First-principles data

1. CaV2O5 (space group Pmmn): r²SCAN G 49 GPa, Young modulus 122 GPa
2. Ca6Au5 (space group Immm): r²SCAN G 18 GPa, Young modulus 48 GPa